First-principles data

Q: What does DD-PBE0 on HSE06 geometries give for C on Si's site next to a vacancy of Si in zinc-blende SiGe [F-43m] (an ordered alloy, charge -1, spin 1/2, about Cs symmetry, nucleus: Si with 4 Ge at 2.39 to 2.50 Å, 4.29 Å from the atom with the most spin, mean of 2 alike) (remark: the ground state is unsure; may be spin-contaminated)?
A: The Voronoi spin population of the atom is -0.002 electrons.

Q: What does HSE06 on r2SCAN geometries give for an H atom (neighbours Zn at 1.62 Å (which has 3 O), Ga at 1.83 Å (5 O); nearest O at 2.48 and 2.58 Å) at interstitial H (charge -1; as H on metal; nearest metals Zn at 1.6 Å, Ga at 1.8 Å, Ga at 2.7 Å, In at 3.1 Å and Ga at 3.3 Å) in glassy InGaZnO₄ (remark: such values missed their lab check, which had only other elements; a learned potential made the glass; usually not the lowest form at this charge)?
A: The C_Q (e²qQ/h) of ²H is 0.069 MHz and the asymmetry parameter of the nuclear quadrupole interaction is 0.27.

Task: estimate the ωB97M-V/C-PCM//B3LYP-D4 result for the aqueous cleavage of the Ga-As bond of Ga(OH)2(H2O)-AsH2 (a cluster model of GaAs) by water (no further explicit waters, etchant at 1 mol/L, hydrolysis) (remark: this method missed its lab check; no saddle was found, so a constrained structure stands in for it; includes the metal's uptake of water; the metal may hold too few waters).
Answer: ΔG_TS2 relative to the free reactants (Ga-As breaking, T = 25 °C) 81.5 kJ mol⁻¹

Task: estimate the LC-ωPBE-D3(BJ)/SMD//B3LYP-D4 result for water attack on the SiN_x model cluster Si(OH)₃-NH₂ in the aqueous phase with rupture of the Si–N bond (alternative associative route rather than the lowest found, in neat water with 6 additional explicit waters) (remark: this method missed its lab check; ωB97M-V's Si-N barriers are far below those from measured etch rates).
Answer: activation free energy at 25 °C (largest rise from the reactants or any earlier minimum) 45.3 kJ mol⁻¹

Task: estimate the r2SCAN-D4//ωB97X-D3(BJ) result for the electron-attachment-induced fragmentation of vapor-phase RuF₂Cl₂ into RuF₂Cl⁻ and neutral Cl (remark: not checked against measurements; a ground state's spin is unsure).
Answer: Eth (thermochemical, 0 K) -0.33 eV

Q: What does DFT-PBEsol give for Ge diffusion in bulk fcc Au (remark: the same calculation in r2SCAN missed its lab check)?
A: The diffusion activation energy Q, including any defect formation is 1.02 eV.

Q: What does rev-vdW-DF2 give for a 4-atom Pt cluster on bare α-Al2O3(0001) (lowest form found, unreacted with the surface) (remark: the same calculation in r2SCAN+rVV10 missed its lab check; the flat form isn't level)?
A: The Eb = [n E_adatom/slab − E_cluster/slab − (n − 1) E_slab]/n is 1.63 eV, the adatom detachment energy (one atom, final state an isolated adatom) is 2.52 eV, the energy per atom relative to the bulk metal is 1.84 eV and the energy required to break up into separate 2- and 2-atom clusters on the surface is 2.91 eV.

Q: What does r2SCAN+rVV10 give for NH3 adsorbed on a full inhibitor layer of acetylacetone (enol) (bound by Hacac → C5H7O2* + ½ H2; 2.5 per nm²) on pristine Ru(0001) (1.57 nm² periodic slab model) (remark: this method missed its lab check on layers' densities and losses)?
A: The molecular adsorption energy (negative if bound) is -0.83 eV.

Task: estimate the RPBE//rev-vdW-DF2 result for the reaction 2 Ni(CH2CHCH2)Cp(g) + 4 SiHCl3(g) → Ni2Si(s) + 3 SiCl4(g) + 2 CpH(g) + 2 CH3CHCH2(g) (remark: this method missed its lab check, putting depositions too far uphill).
Answer: ΔE_rxn (electronic) -3.43 eV, thermodynamic driving force as ΔG of reaction at 200 °C, each gas at 1 bar -3.81 eV, thermodynamic driving force as ΔG of reaction at 300 °C, each gas at 1 bar -3.93 eV and thermodynamic driving force as ΔG of reaction at 400 °C, each gas at 1 bar -4.05 eV

Task: estimate the DD-r2SCAN result for Si on Zr's site next to a vacancy of O in monoclinic ZrO2 [P21/c] (in its lowest form at each charge) (remark: not checked against measurements).
Answer: defect relaxation volume in charge state +2 at EF = E_VBM -2.0 Å³, relaxation volume ΔV_rel of the +2 charge state, Fermi energy at the conduction band edge -1.3 Å³, formation energy shift per percent of tensile biaxial (001) strain, q = +2, at EF = EV 228 meV/% and formation energy change per unit tensile strain under [100] uniaxial stress, q = +2, EF at the valence band maximum 72 meV/%

Task: estimate the scalar-relativistic Hartree-Fock result for an isolated Nb⁰–Cs⁰ atom pair (lowest potential curve found, separated-atom asymptote set to zero) (remark: not checked against measurements).
Answer: interaction energy at a separation of 2.4 Å 2.118 eV, interaction energy at a separation of 2.6 Å 1.252 eV and interaction energy at a separation of 2.8 Å 0.818 eV

Task: estimate the PBEsol on HSE06 geometries result for the model's 19 Hf atoms bonded to seven O in the amorphous HfO2 in a stack of La₂O₃ on HfO₂ (both amorphous) (remark: atoms' shifts narrowly missed their lab check; one small model of the interface; the frozen core made Hf's shifts 21% too large in test molecules).
Answer: average Hf 4f binding-energy shift in the initial-state approximation, referenced to the mean of the hafnium atoms inside the amorphous HfO₂ 0.03 eV, minimum Hf 4f binding energy shift without final-state screening, measured from the average line inside the amorphous HfO₂ -0.45 eV and highest initial-state Hf 4f binding energy shift with respect to the average inside the a-HfO₂ 0.54 eV

Q: What does ωB97M-V//r2SCAN+rVV10 give for the reaction HfBr2* + F* + SiBr4(g) → HfBr3* + SiFBr3(g) at a top Hf atom (originally bonded to 6 F) on amorphous-state HfF₄ (in-plane supercell area: 1.39 nm2) (remark: not checked against measurements; a state may be metastable; one site of one small amorphous model)?
A: The reaction energy for uptake of the ligand is -0.09 eV.

Task: estimate the PBEsol + dilute-defect thermodynamics result for TiSi2 [Cmcm] (0.2 at.% excess Si) (remark: the same calculation in r2SCAN missed its lab check on diffusion in compounds).
Answer: total effective barrier to diffusion via V_Si in the a direction at 300 °C, formation and migration included 2.25 eV and effective activation energy for Si interstitial-mediated diffusion along the a axis at 300 °C (formation + migration) 4.70 eV

Task: estimate the DFT (r2SCAN) result for NiAl [Pm3̄m] (stretched along [100] with all other stress components relaxed to a constant 4 GPa hydrostatic pressure, stress and strain in excess of their hydrostatic values) (remark: past the first instability in r2SCAN).
Answer: transverse strain ε⊥ orthogonal to [010] and the load under an applied tensile strain of 40% -10.8 %, transverse strain ε⊥ orthogonal to [010] and the load under an applied tensile strain of 42.5% -11.0 %, transverse strain ε⊥ orthogonal to [010] and the load under an applied tensile strain of 45% -11.2 %, transverse strain ε⊥ orthogonal to [010] and the load under an applied tensile strain of 47.5% -11.3 %, transverse strain ε⊥ orthogonal to [010] and the load under an applied tensile strain of 50% -11.4 % and transverse strain ε⊥ orthogonal to [010] and the load under an applied tensile strain of 52.5% -11.6 %

Q: What does LAK on r2SCAN geometries give for a Zn atom (with a share of the trapped electrons; neighbours O at 1.91, 1.95 and 2.02 Å; nearest metal In at 2.60 Å; 2.06 Å from the defect) at an O vacancy holding one H (charge -1; as H on metal; the missing O was bonded to 2 Ga and 1 Zn; nearest metals In at 1.8 Å, Zn at 2.1 Å, Ga at 2.7 Å, In at 3.0 Å and Ga at 3.1 Å) in amorphous In-Ga-Zn oxide (In:Ga:Zn = 1:1:2) (remark: such values missed their lab check; a learned potential made the glass; it may ionize in a larger cell; metals trap two of the electrons, and in HSE06 such forms are almost never as stable as charge +1)?
A: The ⁶⁷Zn C_Q is 23.7 MHz and the asymmetry parameter of the nuclear quadrupole interaction is 0.36.

Task: estimate the transition-state theory on r2SCAN+rVV10 result for MoO2Cl2 adsorbed on a full inhibitor layer of methanesulfonic acid (bound by MeSO3H → CH3SO3* + ½ H2; 5.9 per nm²) on pristine Mo(110) (1.54 nm² surface unit cell, gas-phase pressure of 10 Pa) (remark: not checked against measurements; with estimated vibrations).
Answer: log10 of the equilibrium fractional coverage by the intact molecule at 400 °C, ignoring reactions -7.7

Task: estimate the r2SCAN+rVV10 result for a free-standing (111) film of 5 cation layers cut from rhombohedral (R3) HfO2 (indexed on a 5.1 × 5.1 × 5.1 Å cell, at +1.5% biaxial strain, bare, faces named by its polarization as cut) (remark: not checked against measurements; the film left that phase as it relaxed, and what it became depends on the search; the k-mesh can miss a band edge).
Answer: ionization potential of the positively poled surface 5.04 eV, ionisation energy at the polarisation's negative face 7.14 eV, P+ surface electron affinity 2.20 eV, Eea (negatively polarised face) 4.30 eV and computed bandgap (counting any surface states) 2.84 eV

Q: What does ωB97M-V/SMD//B3LYP-D4 give for the second transition state in the aqueous cleavage of the Si-H bond of Si(OH)-H on an edge of a ten-atom cage cut from silicon and capped with H, as on a (100) face (a cluster model of silicon) by water (3 further explicit waters, in pure water, associative path; at this point: Si-H breaks and 2 H transfers)?
A: The Wiberg bond index (WBI) for the Si-H bond to the departing group is 0.44, the IAO-derived charge of the silicon center is 1.00 e and the net atomic charge of the leaving H from IAO population analysis is -0.30 e.

Task: estimate the DD-PBE0 result for H_i defect in amorphous Ga-Zn oxide, cation ratio Ga:Zn = 5:1 (174-atom supercell, sample 4) (remark: a learned potential made the glass; not checked against measurements).
Answer: (+1/-1) transition level below the conduction band minimum (most stable site for each charge state, hydride only for charge -1) 0.16 eV and energy of the conduction band minimum relative to the (+1/-1) transition level, between each charge state's most favourable site 0.16 eV

Task: estimate the r2SCAN + Boltzmann transport with electron-phonon scattering result for 4H-Ag.
Answer: phonon-limited electrical resistivity along a at 295 K 1.94 uOhm cm, electrical resistivity due to phonon scattering at 295 K, current along c 1.87 uOhm cm, resistivity due to phonon scattering at T = 295 K (1/σ_avg, with σ averaged over directions) 1.92 uOhm cm and EMFP at 295 K (ρλ product / phonon-limited resistivity) 44.9 nm

Task: estimate the DFT (r2SCAN) result for Ir [Fm3̄m] (under [110] uniaxial tensile stress) (remark: past the first instability in r2SCAN).
Answer: bond length d of the most stretched Ir–Ir pair at a tensile strain of 8.8% 2.956 Å, bond length d of the most stretched Ir–Ir pair at a tensile strain of 10% 2.990 Å, bond length d of the most stretched Ir–Ir pair at a tensile strain of 11.2% 3.023 Å and bond length d of the most stretched Ir–Ir pair at a tensile strain of 12.5% 3.057 Å

Q: What does DFT (r2SCAN) give for an O atom (bonded to 4 Zn; 2.97 Å from the defect) at interstitial H (charge +1; as a hydroxyl; nearest metals Zn at 2.4 Å, Zn at 2.6 Å, Zn at 2.6 Å, Zn at 3.0 Å and Ga at 3.0 Å) in gallium zinc oxide (amorphous, 1 Ga per 5 Zn) (remark: such values missed their lab check; a learned potential made the glass)?
A: The ¹⁷O quadrupolar coupling constant C_Q is -1.68 MHz and the asymmetry parameter of the nuclear quadrupole interaction is 0.70.

Task: estimate the RPBE result for a single Cu adatom at a B step (with a triangular microfacet) of Co(0001).
Answer: energy change on moving from the terrace to the foot of the step -0.414 eV